amorphous In-Zn oxide (In:Zn = 5:1), O atom (bonded to 2 In and 1 Zn at 1.90 to 2.22 Å), defect-free, quenched sample 6 / r2SCAN (remark: such values missed their lab check; a learned potential made the glass) / C_Q(¹⁷O): 4.56 MHz / EFG asymmetry parameter η: 0.64
abstraction reaction HfI4 + SiCl3 → HfI3 + SiCl3I in the gas phase / transition-state theory with Eckart tunneling on ωB97M-V//ωB97X-D3(BJ) (remark: not checked against measurements; part of the path wasn't followed, so the barrier may be higher; strong spin-orbit coupling is left out) / decadic logarithm of the reaction rate constant in cm³ per molecule per second at 100 °C in the high-pressure limit: -17.7 / decadic logarithm of the reaction rate constant in cm³ per molecule per second at 200 °C in the high-pressure limit: -17.1 / decadic logarithm of the reaction rate constant in cm³ per molecule per second at 300 °C in the high-pressure limit: -16.6 / decadic logarithm of the reaction rate constant in cm³ per molecule per second at 400 °C in the high-pressure limit: -16.3
rock salt Al0.67Sc0.33N with Zn on 2.08% of the cation sites and O on 2.08% of the anion sites, stress-free, one quasi-random Al31Sc16ZnN47O cell / r²SCAN+rVV10 / average QTAIM atomic charge of Al: 2.52 e / average QTAIM atomic charge of Sc: 1.90 e / average QTAIM atomic charge of Zn: 1.16 e / average QTAIM atomic charge of N: -2.30 e / average QTAIM atomic charge of O: -1.62 e
As vacancy with added NH near the interface of Al2O3 on As-terminated In0.5Ga0.5As(001), 1.1 Å into the In0.5Ga0.5As from its upper (001) interface with Al2O3, arsenic-terminated (interface 1) / HISS (remark: one site in one model; shallow levels aren't counted) / charge state stable throughout the band gap of In0.5Ga0.5As: 1 e